Calculated properties

At the RPBE//rev-vdW-DF2 level, the reaction SiH2Cl2* → SiHCl2* + H* on Si-terminated TaSi2(10-12) precovered with 15.7 F per nm² (1.53 nm² cell) (remark: the layer has a lower arrangement that the search missed; the surface itself rearranges; counts from the reactant's rearranged layer; the search may have missed a lower arrangement of the layer; may include a further rebuilding of the surface) shows a transition-state energy relative to the gas-phase reactant of 2.58 eV.
According to r2SCAN, an O atom (bonded to 4 In; 2.72 Å from the defect) at an O vacancy (charge +2; the missing O was bonded to 4 In; nearest metals In at 2.1 Å, In at 2.4 Å, In at 2.4 Å, In at 2.7 Å and In at 3.6 Å) in amorphous In-Ga-Zn oxide (In:Ga:Zn = 10:1:1) (remark: not checked against measurements; a learned potential made the glass; without the cell's charged background, about 0.2 eV higher per unit of positive charge; with the core hole its sign may differ) has an O 1s XPS binding energy shift (initial-state approximation) referenced to the mean of all O sites in the defect-free film of 0.20 eV and a ΔEB(O 1s, initial state) with respect to the same site in the defect-free cell of 0.45 eV.
At the rev-vdW-DF2 level, OOH on Ir(111) with 7.8 preadsorbed CO per nm² (1.03 nm² cell) (remark: this method missed its lab check on clean surfaces; the layer rearranges into a higher form than its reference, and a lower one may exist; an adsorbed state may be short-lived) shows a formation energy referenced to gas-phase H2O and H2 of 3.55 eV and a weakening of adsorption relative to the clean surface (positive if weaker) of 0.31 eV.
According to LDA on r2SCAN+rVV10 geometries, a free-standing wurtzite (P6_3mc) ZnO(0001) slab with 10 cation layers (2×2 cell, with 2 × (OH⁻ added on the positive face and H⁺ added on the negative face) per 36 Å² cell) (remark: not checked against measurements; sensitive to the arrangement of H) has a vacuum-level shift on going from the negatively to the positively polarised face of -0.09 eV.
According to harmonic transition-state theory on r2SCAN+rVV10//rev-vdW-DF2, the reaction Al(C2H5)(Cp)* → Al(C2H5)* + (Cp)* on Al-terminated NiAl(100) (remark: the same calculation in rev-vdW-DF2 missed its lab check on barriers; an adsorbate's ring lies on the surface, and has nearly left its metal) has a log10 of the forward rate coefficient in s⁻¹ at 200 °C of 9.5, a log10 of the forward rate coefficient in s⁻¹ at 300 °C of 10.2 and a log10 of the forward rate coefficient in s⁻¹ at 400 °C of 10.7.
At the r2SCAN on HSE06 geometries level, the La(Zr)–Ta(Hf) complex in ZrHfO4 [Pc, No. 7] (polar orthorhombic phase, Hf and Zr in alternate (001) planes, charge +1, spin 1/2, about C1 symmetry, nucleus: Hf with 7 O at 2.01 to 2.33 Å, 2.08 Å from the atom with the most spin) (remark: a lower, rearranged state exists) shows an atomic spin population (Voronoi partitioning) of -0.010 electrons.
According to HISS, N on O's site near the interface of amorphous Al2O3 on amorphous InGaZn4O7 (6.4 Å into the amorphous InGaZn4O7 from interface 1, at a site bonded to 1 Ga + 1 In + 2 Zn) (remark: one site in one model; includes a wider rearrangement of the stack; the same calculation in HSE06 missed its lab check) has a thermodynamic charge-state transition energy (+2/+1) measured from the valence band top of amorphous InGaZn4O7 of 1.91 eV and a thermodynamic charge-state transition energy (+1/-1) measured from the valence band top of amorphous InGaZn4O7 of 1.98 eV.
According to DD-r2SCAN, the Ge(Si)–P(Si) complex in beta-Si3N4 (net spin 0 μB at charge -1 and 1 μB at charge -2, in a metastable form at charge -2) (remark: it has rearranged away from the named sites; one charge is never the lowest (negative U); such values missed their lab check) has a PL FWHM (0 K, hole capture, initial charge -2) of 0.67 eV.
According to RPBE//rev-vdW-DF2, C2H2* → 2 CH* over Al–Co-terminated CoAl(110) bearing 4.4 CO per nm² (0.91 nm² cell) (remark: any barrier to entering the layer is left out) has a transition-state energy relative to the gas-phase reactant of -0.28 eV.
At the optB88-vdW//rev-vdW-DF2 level, the reaction Ru(CO)4(g) + Al(CH3)3(g) → RuAl(s) + 3/2 C2H6(g) + 4 CO(g) (remark: this method missed its lab check, putting depositions too far uphill) shows a ΔE_elec of reaction of -0.10 eV, a ΔG_rxn (200 °C, each gas at 1 bar) of -2.04 eV, a ΔG_rxn (300 °C, each gas at 1 bar) of -2.42 eV and a ΔG_rxn (400 °C, each gas at 1 bar) of -2.80 eV.
At the r2SCAN with half a core hole level, an O atom (neighbours Ga at 1.83 Å (which has 4 O), Zn at 1.93 Å (4 O), Zn at 1.94 Å (4 O)) in gallium zinc oxide (amorphous, 1 Ga per 5 Zn) (defect-free, quenched sample 2, 1 eV broadening, energy scale calibrated to ZnO's measured peak) (remark: such values missed their lab check; a learned potential made the glass) shows an oxygen K-edge XAS onset (0.25 Mb cross-section threshold) of 532.03 eV, an O K-edge absorption centroid position in the 528–548 eV window of 539.08 eV, a X-ray absorption peak energy Ep (O K edge, 1st of 4 peaks) of 534.7 eV, an energy of the 2nd of 4 peaks in the O K-edge XANES of 537.4 eV, an O K-edge XAS peak energy E_peak (3rd of 4) of 542.2 eV and a photon energy of the 4th of 4 absorption maxima at the oxygen K edge of 545.3 eV.
According to RPBE//rev-vdW-DF2, the reaction Hf(MeCp)(NH2)* → Hf(NH2)* + (MeCp)* on Hf/N-terminated HfN(100) (remark: this method puts whole depositions too far uphill) has an energy change of the surface reaction, each species adsorbed on its own of 1.66 eV.
According to ωB97M-V/SMD//B3LYP-D4, Si–O bond cleavage in SiF3-OSiH3 (a cluster model of SiO2) by H3PO4 in aqueous solution (4 further explicit waters, etchant at 1 mol/L, associative path) (remark: this method missed its lab check) has a gas-phase electronic contribution to the activation free energy at 25 °C of 8.5 kJ/mol, an implicit solvation term in ΔG‡ (25 °C) of -44.1 kJ/mol, a zero-point vibrational energy (ZPVE) contribution to the Gibbs energy of activation at 25 °C of 11.1 kJ/mol, a ΔH‡_thermal (25 °C, excl. ZPE) of -5.0 kJ/mol and an entropic component of the activation free energy (−TΔS, 25 °C) of 68.0 kJ/mol.
At the unimolecular rate theory on PBE0-D3(BJ) level, gaseous HfCpCl3 (10 Pa in 100 Pa of N2) (remark: the same calculation in ωB97M-V missed its lab check on main-group rates) shows a log10(k_max / s⁻¹) for total one-step unimolecular decomposition at 100 °C, with k_max an upper bound of -40.1, a log10(k_max / s⁻¹) for total one-step unimolecular decomposition at 200 °C, with k_max an upper bound of -27.5, a log10(k_max / s⁻¹) for total one-step unimolecular decomposition at 300 °C, with k_max an upper bound of -19.4, a log10(k_max / s⁻¹) for total one-step unimolecular decomposition at 400 °C, with k_max an upper bound of -13.7 and a temperature at which the maximum estimate of the total one-step unimolecular dissociation rate reaches 0.01 s⁻¹ of 785 °C.
According to r2SCAN+rVV10, a regular Si-Si bond near the SiO2/relaxed Si0.25Ge0.75(001) interface (0.7 Å into the Si0.25Ge0.75 from interface 2, total charge 0, reaction: Si-Si + NH3 → Si-NH2 + H-Si) (remark: one path at one site in one model; an end point may not be fully relaxed; not checked against measurements) has a reverse activation energy of 2.10 eV.
According to rev-vdW-DF2, an ordered monolayer of the alkyne C10H18 (R-C≡CH → RCC* + ½ H2, R = octyl) on bare Rh(111) (4.02 molecules per nm², 1 per cell) (remark: this kind of calculation missed its lab check; such tilts were far too large) has a chain tilt angle from the surface normal of 46 °.
According to r2SCAN, an O atom (bonded to 3 In; 3.26 Å from the defect) at an O vacancy holding one H (charge +1; as H on metal; the missing O was bonded to 3 In; nearest metals In at 2.0 Å, In at 2.3 Å, In at 2.3 Å, Zn at 3.0 Å and In at 3.4 Å) in indium zinc oxide (amorphous, 5 In per 1 Zn) (remark: such values missed their lab check; a learned potential made the glass) has a ¹⁷O quadrupole coupling C_Q (eQV_zz/h) of 4.64 MHz and a quadrupolar asymmetry parameter ηQ of 0.50.
According to DD-PBE0 on HSE06 geometries, the F(O)–P(Si) complex in zircon (ZrSiO4) (charge -1, spin 1/2, about C1 symmetry, nucleus: Si with 4 O at 1.60 to 1.63 Å, 3.65 Å from the atom with the most spin) (remark: this charge is never the stable one; the isotropic part lacks core polarization) has a ²⁹Si isotropic hyperfine coupling constant of -10.2 MHz and an axial spin-dipolar term b of the ²⁹Si A-tensor (A∥ = a_iso + 2b) of -0.56 MHz.
At the r2SCAN with HSE06 band edges level, Ni(Nb) in B-Nb2O5 [C2/c, No. 15] (remark: a charge may not be stable; this method missed its lab check on levels) shows a zero-phonon line for electron capture in charge state -2 of 2.09 eV, a Franck–Condon relaxation energy on electron trapping by the -2 charge state of 0.98 eV, a mean phonon energy Eph for capture of an electron by the -2 charge state of 82 meV, a S (Huang–Rhys, lower bound) for e⁻ capture at q = -2 of 12.1, a classical barrier for nonradiative electron capture in the -2 charge state of 0.31 eV and a full width at half maximum of the emission band at 300 K for electron capture at charge -2 of 0.70 eV.
At the r2SCAN level, Ni migration by the interstitial mechanism in Cu2O [Pn-3m] (path: the lowest for long-range travel, charge 0) (remark: not checked against measurements) shows a diffusion barrier of 0.53 eV.
According to r2SCAN, I(i) in orthorhombic IrSi [Pnma, No. 62] (another low site, I takes a site of Si and pushes that atom out, I next to 6 Ir and 3 Si, host Si displaced off the lattice sites, 0.13 Å from the nearest ideal Si site) has a d_min(I-Ir) of 2.56 Å and a d_min(I-Si) of 2.93 Å.
According to r2SCAN on r2SCAN+rVV10 geometries, a surface Ti atom (bonded to 5 O, and to Si of the adsorbate; 1.2 Å below the adsorbate-free surface's top heavy atom) beside the adsorbed product of the step Si2Cl6 → SiCl3* + SiCl3* (SiCl3 = trichlorosilyl) on bare rutile TiO2(110) (coverage 0.87 per nm²) (remark: the product may have lower forms) has an initial-state Bader charge of Ti (no core hole) of 2.18 e and a Bader atomic charge q(Ti) in the core-hole final state, hole charge counted of 1.90 e.
According to r2SCAN+rVV10, Cl-covered AlN(10-10) at a coverage of 13.0 Cl atoms/nm², starting from the clean surface (0.93 nm² cell) (remark: a rebuilt layer, which a real surface needn't reach) has a N_broken (back bonds, per cell) of 9.
According to HSE06-D3(BJ)//r2SCAN+rVV10, the reaction O-H* + WF6 → O-WF5* + HF (first ligand exchange) on amorphous Al2O3 with an areal OH density of 7.2 groups/nm² (1.11 nm² cell) (remark: not checked against measurements; one patch of a glass that a learned potential made) has a reaction energy from separated reactants to separated products, best site found of -1.21 eV.
At the r2SCAN level, P on N's site next to a vacancy of Ga in wurtzite GaN [P63mc] (net spin 0 μB at charge -1 and 1 μB at charge -2) (remark: the same atoms are lower as another defect; this method missed its lab check) shows a (2−/−) level relative to the valence band maximum of 1.77 eV and a (2−/−) level's depth below the conduction band minimum of 0.60 eV.
According to rev-vdW-DF2, the band of the umbrella of CH3 bonded to Hf (one mode per cell) at the reacting site after the step O-H* + Hf(MeCp)2Me(OMe) → O-Hf(MeCp)Me(OMe)* + MeCpH on hydroxylated α-cristobalite SiO2(101) (single silanols, 4.9 OH/nm²) (1.6 nm² cell) (remark: not checked against measurements; the product may have lower forms) has an infrared intensity per cell for polarization perpendicular to the surface of 2.1 km/mol.
According to collision-limit rate theory on CCSD(T)//ωB97X-D3(BJ), the metathesis reaction ZrHCl3 + BH3 → ZrH2Cl2 + BH2Cl in the gas phase (remark: not checked against measurements; no saddle was found, and the real rate may be far lower; the pair may be trapped as a complex) has a common logarithm of an upper bound on the second-order rate coefficient in cm³ molecule⁻¹ s⁻¹ at 100 °C in the infinite-pressure limit of -25.0, a common logarithm of an upper bound on the second-order rate coefficient in cm³ molecule⁻¹ s⁻¹ at 200 °C in the infinite-pressure limit of -21.4, a common logarithm of an upper bound on the second-order rate coefficient in cm³ molecule⁻¹ s⁻¹ at 300 °C in the infinite-pressure limit of -19.1 and a common logarithm of an upper bound on the second-order rate coefficient in cm³ molecule⁻¹ s⁻¹ at 400 °C in the infinite-pressure limit of -17.4.
At the r2SCAN with a full core hole level, an O atom (neighbours Zn at 1.98 Å (which has 4 O), In at 2.10 Å (6 O), Zn at 2.11 Å (5 O), In at 2.15 Å (7 O)) in indium zinc oxide (amorphous, 2 In per 1 Zn) (defect-free, quenched sample 4, 1 eV broadening, energy scale calibrated to ZnO's measured peak) (remark: such values missed their lab check; a learned potential made the glass) shows an oxygen K-edge XAS onset (0.25 Mb cross-section threshold) of 531.79 eV, an O K-edge absorption centroid position in the 528–548 eV window of 538.82 eV, a X-ray absorption peak energy Ep (O K edge, 1st of 3 peaks) of 533.8 eV, an energy of the 2nd of 3 peaks in the O K-edge XANES of 537.9 eV and an O K-edge XAS peak energy E_peak (3rd of 3) of 544.0 eV.
At the PBEsol on r2SCAN geometries level, dissolved V in trigonal Ta2N [P-31m, No. 162] (rich limits set by the pure elements or spontaneous vacancies, ignoring other compounds) (remark: the same calculation in r2SCAN missed its lab check) shows an activation energy for Ta-vacancy-mediated diffusion at equilibrium under Ta-rich conditions, referenced to the most stable site of 6.16 eV and a Q (V_Ta mechanism, equilibrium, N-rich, from the most stable site) of 4.57 eV.
At the r2SCAN ΔSCF on r2SCAN+rVV10 geometries level, a C atom (in CH4, which has no bond to the surface; bonded to 4 H) of reacted AlHMe2 (split into CH3Al (on F) and CH4 (with no bond to the surface)) on fluorinated (-111) face of monoclinic-phase HfO2 carrying 18.3 fluorine atoms per square nanometer (coverage 0.76 per nm²) (remark: not checked against measurements; the surface is metastable, as it has a lower form; other products may be lower) shows a core-level C 1s binding-energy shift (relative to C bonded to 3 H and Al in gaseous AlHMe2) of 1.10 eV, an initial-state part of the C 1s shift (relative to C bonded to 3 H and Al in gaseous AlHMe2) of 1.44 eV and a final-state (screening) part of the C 1s shift (relative to C bonded to 3 H and Al in gaseous AlHMe2) of -0.34 eV.
At the r2SCAN level, an O atom (bonded to 2 Ga and 1 Zn; 3.60 Å from the defect) at an O vacancy holding one H (charge -1; as H on metal; the missing O was bonded to 1 In, 1 Ga and 1 Zn; nearest metals Ga at 1.8 Å, Zn at 2.1 Å, In at 2.6 Å, Zn at 3.0 Å and Ga at 3.2 Å) in amorphous oxide with a metal composition of In:Ga:Zn = 1:2:1 (remark: such values missed their lab check; a learned potential made the glass; it may ionize in a larger cell; metals trap two of the electrons, and in HSE06 such forms are almost never as stable as charge +1) shows a ¹⁷O quadrupole coupling C_Q (eQV_zz/h) of 5.49 MHz and a quadrupolar asymmetry parameter ηQ of 0.34.
At the PBEsol with a finer k-mesh on r2SCAN+rVV10 geometries level, a shorted capacitor of polar (Pca21) Hf0.5Zr0.5O2 (001) between W(110) electrodes (8 cation planes thick, ordered alloy, bcc W strained to fit the film, single domain, polarization counted from cubic fluorite, with Sn in place of all the outermost cations at its top interface, polarized toward the top interface) (remark: the same calculation in HSE06 missed its lab check; an interface reacted) shows a Schottky barrier for electrons ΦBn (P away from the contact) of 1.54 eV, an electron Schottky barrier height with polarization pointing toward the interface of 2.18 eV, a hole barrier Φh at the interface with negative bound polarization charge of 2.57 eV and a φBp at the interface where P points from the film into the electrode of 1.94 eV.